First-principles data

compound	space group	functional	result
orthorhombic CsLaCl4	Pnma, orthorhombic	r²SCAN+rVV10	computed smallest direct band-gap energy E_g,dir 4.21 eV
orthorhombic TaBe	Cmcm, orthorhombic	DFT (r2SCAN)	number of interstitial electrons per formula unit 0.68